Computed values

## a-InGaZnO₄ obtained at a quenching rate of 270 K ps⁻¹, O atom (bonded to 1 In, 1 Ga and 1 Zn; 3.41 Å from the defect) at interstitial H (charge +1; as a hydroxyl; nearest metals Ga at 2.4 Å, Zn at 2.4 Å, Zn at 2.6 Å, Zn at 2.9 Å and Zn at 3.2 Å)
HSE06 on r²SCAN geometries results
remark: such values missed their lab check; a learned potential made the glass
quadrupole coupling C_Q of ¹⁷O: 4.79 MHz

## clean Ru(0001) surface, reaction [C6H13S]* + HfCl4 → Cl* + [C6H13S]HfCl3* at a full inhibitor layer of hexanethiol (bound by HexSH → C6H13S* + ½ H2; 5.7 per nm²), less one molecule per cell,, 1.57 nm² cell, gas at 10 Pa
transition-state theory on rev-vdW-DF2//r²SCAN+rVV10 results
remark: not checked against measurements; from a constrained structure, not a true saddle; the top may be a constrained point on the way into the layer; with estimated vibrations
Arrhenius activation energy of the reaction from the adsorbed state (250 °C): 0.98 eV
log10 of the rate constant of the reaction from the adsorbed state in s⁻¹ (250 °C): 2.6
log10 of the reverse rate constant in s⁻¹ (250 °C): 0.6
log10 of the forward rate per site in s⁻¹, ignoring the reverse reaction (250 °C): -6.5

## Si, Y interstitial defect (Yᵢ), in its lowest form at each charge
DD-r²SCAN results
remark: the spin is unsure
relaxation volume (charge 0): 21.0 Å³
slope of the formation energy with tensile biaxial strain in the (001) plane (charge 0): -164 meV/%
slope of the formation energy with tensile strain under uniaxial stress along [110] (charge 0): -77 meV/%

## α-cristobalite SiO₂(101) surface with 4.9 single silanol groups per nm², C atom (in C10H12HfLaO3; bonded to H, 2 C and La; one of 10 alike) of the adsorbed product of the step Hf-O-H* + LaCp3 → Hf-O-La(C5H5)2* + CpH (earlier: HfCl4 binds at O-H and loses Cl as HCl, then H2O replaces the grafted group's Cl with OH, releasing HCl (three times)), coverage 0.61 per nm²
r²SCAN ΔSCF on r²SCAN+rVV10 geometries results
remark: not checked against measurements; the product may have lower forms
initial-state part of the C 1s shift (relative to C bonded to H, 2 C and La in gaseous LaCp3): 0.64 eV

## amorphous Ga₂O₃, Ga atom (neighbours O at 1.82, 1.86, 1.92, 1.99 and 2.21 Å; nearest metal Ga at 3.09 Å; 4.5 Å from the defect) at an O vacancy (charge +1; the missing O was bonded to 3 Ga; nearest metals Ga at 1.8 Å, Ga at 1.8 Å, Ga at 2.8 Å, Ga at 3.1 Å and Ga at 3.6 Å)
HSE06 on r²SCAN geometries results
remark: not checked against measurements; a learned potential made the glass; this method's Ga and In couplings were 30 to 70% too small in two measured radicals; the isotropic part lacks core polarization; this form is never the stable one in HSE06
isotropic ⁶⁹Ga hyperfine coupling: 71.1 MHz
principal ⁶⁹Ga hyperfine value (smallest in size): 68.5 MHz
principal ⁶⁹Ga hyperfine value (middle in size): 68.8 MHz
principal ⁶⁹Ga hyperfine value (largest in size): 76.1 MHz

## gaseous CuCl(NH2)⁻, singlet, anion of: amidochlorocopper
ωB97X-D3(BJ) results
Cu-Cl distance: 2.163 Å
Cu-N distance: 1.874 Å
Cl-Cu-N angle: 177 degrees

## Cl at the Σ7 (321)[-111] symmetric tilt grain boundary in fcc Rh, substituting on the most compressed Rh site, one solute atom per 0.81 nm²
DFT-r2SCAN results
remark: this method missed its lab check
segregation energy from a substitutional site in bulk Rh (negative if bound): -0.04 eV

## gas-phase reaction ZnH(SiH3) → Zn + SiH4
transition-state theory on CCSD(T)//PBE0-D3(BJ) results
remark: not checked against measurements
log10 of the high-pressure rate constant in s⁻¹ (200 °C): -16.8
log10 of the high-pressure rate constant in s⁻¹ (300 °C): -11.5
log10 of the high-pressure rate constant in s⁻¹ (400 °C): -7.7

## dissociation of adsorbed MoOI into adsorbed MoI and O on Mo(321)
r²SCAN+rVV10//rev-vdW-DF2 results
remark: the same calculation in rev-vdW-DF2 missed its lab check
activation barrier from the adsorbed reactant: 0.70 eV

## electron-impact polar dissociation of GeS gas to S⁻ + Ge⁺
r²SCAN-D4//ωB97X-D3(BJ) results
remark: not checked against measurements
thermochemical threshold energy at 0 K: 11.52 eV

## unsupported 8-cation-layer Hf₀.₅Zr₀.₅O₂ (112) slab cleaved from the tetragonal P42/nmc phase, indexed on a 3.6 × 3.6 × 5.2 Å cell, Hf and Zr in alternate planes, at +3% biaxial strain, bare
r²SCAN+rVV10 results
remark: not checked against measurements; it may have no barrier to the lower form; only metastable
mean bond length in cation layer 1 (counted from the surface, mean of both faces): 2.042 Å
mean bond length in cation layer 2 (counted from the surface, mean of both faces): 2.104 Å
mean bond length in cation layer 3 (counted from the surface, mean of both faces): 2.159 Å
mean bond length in cation layer 4 (counted from the surface, mean of both faces): 2.149 Å

## adsorbed layer of N atoms on Co/Si-terminated CoSi₂(110), 1.21 nm² cell
RPBE//rev-vdW-DF2 results
remark: not checked against measurements; the surface itself rearranges
mean formation energy per adsorbate (4.9 per nm², against N2(g)): -0.10 eV
mean formation energy per adsorbate (15.7 per nm², against N2(g)): 0.01 eV

## bare Cu(111), reaction MoO2Cl2 → MoO2Cl* + Cl* at a full inhibitor layer of 3-hexyne (bound by hexyne → C6H9* + ½ H2; 2.7 per nm²), less one molecule per cell,, 1.48 nm² cell, gas at 10 Pa
transition-state theory on optB88-vdW//r²SCAN+rVV10 results
remark: not checked against measurements; from a constrained structure, not a true saddle; the inhibitors move aside, over an unknown barrier; with estimated vibrations
log10 of the reverse rate constant in s⁻¹ (400 °C): 11.1
log10 of the forward rate per site in s⁻¹, ignoring the reverse reaction (400 °C): 4.2

## Mo2 adsorbed on single-layer 1T-SnS₂
r²SCAN+rVV10 results
remark: this method missed its lab check; reactions weren't searched for, so a lower one may exist
energy of a form that breaks surface bonds, relative to the lowest intact form: -1.88 eV

## monoclinic HfO₂, missing Hf atom (V_Hf), charge -3, spin 1/2, about C1 symmetry
DFT-HSE06 results
remark: this charge is never the stable one
net spin on all the Hf atoms: -0.02 electrons
net spin on all the O atoms: 1.02 electrons

## the gas-phase ligand exchange AlH(CH3)2 + SiH2I2 → Al(CH3)2I + SiH3I
transition-state theory with Eckart tunneling on r²SCAN-D4//ωB97X-D3(BJ) results
remark: not checked against measurements; overstated, as the saddle lies below the reactants
log10 of the rate constant in cm³ molecule⁻¹ s⁻¹ (100 °C, high-pressure limit): -13.5
log10 of the rate constant in cm³ molecule⁻¹ s⁻¹ (200 °C, high-pressure limit): -13.8
log10 of the rate constant in cm³ molecule⁻¹ s⁻¹ (300 °C, high-pressure limit): -13.9
log10 of the rate constant in cm³ molecule⁻¹ s⁻¹ (400 °C, high-pressure limit): -14.0

## amorphous Si₃N₄ surface with 4.3 NH₂ nm⁻² and 4.3 NH nm⁻², reaction N-H* + PH2(tBu) → N-PH2* + isobutane (PH2(tBu) = (tert-butyl)phosphine), 1.16 nm² cell
r²SCAN+rVV10 results
remark: this method missed its lab check on barriers; its edge-sharing tetrahedra may be unusually reactive; one patch of a glass that a learned potential made; the slab has a lower form
activation barrier (from the adsorbed state): 2.73 eV
transition-state energy (relative to the separated reactants): 2.20 eV

## 3C-SiC (F4̄3m), Sn-for-Si substitution (Sn_Si), neutral, 1e20 defects/cm³
HSE06 (partly with r²SCAN force constants) + T-matrix and Boltzmann transport results
remark: the same calculation in r2SCAN missed its lab check; from a small supercell, whose images affect the defect strongly
mean phonon-defect scattering rate (2 THz): 1.0 ns⁻¹
mean phonon-defect scattering rate (3 THz): 11 ns⁻¹
mean phonon-defect scattering rate (4 THz): 140 ns⁻¹
mean phonon-defect scattering rate (6 THz): 170 ns⁻¹
mean phonon-defect scattering rate (8 THz): 72 ns⁻¹
mean phonon-defect scattering rate (12 THz): 62 ns⁻¹

## the gas-phase dissociation Rh(C5Me5)(CO)2 → Rh(CO)2 + C5Me5
B2GP-PLYP-D3(BJ)//ωB97X-D3(BJ) results
remark: not checked against measurements
bond dissociation energy at 0 K: 4.19 eV

## HCN adsorbed on Al-terminated γ-TiAl(110)
r²SCAN+rVV10//rev-vdW-DF2 results
remark: the same calculation in rev-vdW-DF2 missed its lab check; the slab's lower magnetic state isn't used
adsorption energy (negative if bound): -2.63 eV
formation energy (against CH4(g), NH3(g) and H2(g)): 0.96 eV

## gas-phase EI fragmentation pathway SiH(SH) + e⁻ → Si(SH) + H⁺ + 2e⁻
r²SCAN-D4//ωB97X-D3(BJ) results
remark: not checked against measurements
thermochemical threshold energy at 0 K: 16.65 eV

## amorphous phase of In-Ga-Zn-O with 2:2:1 cation stoichiometry, In atom (neighbours O at 2.12, 2.16, 2.16 and 2.18 Å; H at 1.75 Å; nearest metal Ga at 3.24 Å; 1.75 Å from the defect) at interstitial H (charge -1; as H on metal; nearest metals In at 1.7 Å, Ga at 2.5 Å, Ga at 2.6 Å, Zn at 3.2 Å and Ga at 3.3 Å)
LAK on r²SCAN geometries results
remark: such values missed their lab check, which had only other elements; a learned potential made the glass; usually not the lowest form at this charge; includes a lasting rearrangement of the glass
quadrupole coupling C_Q of ¹¹⁵In: -374 MHz
field-gradient asymmetry η: 0.37

## gas-phase dissociation ZrCp(NMe2)2⁻ → ZrCp(NMe2) + NMe2⁻
ωB97M-V//ωB97X-D3(BJ) results
remark: not checked against measurements; a ground state's spin is unsure; more diffuse functions might bind the anion more; the ion is at best metastable
dissociation energy at 0 K: 3.41 eV

## orthorhombic NiSi (Pnma), In interstitial migration, axes b < a < c
DFT-r2SCAN results
Bader charge of In (at the transition state): 0.66 e
magnetic moment of In (at the transition state): 0.0 μB
relaxation volume (at the transition state): 27.3 Å³
shortest In-Ni distance (at the transition state): 2.41 Å
shortest In-Si distance (at the transition state): 2.53 Å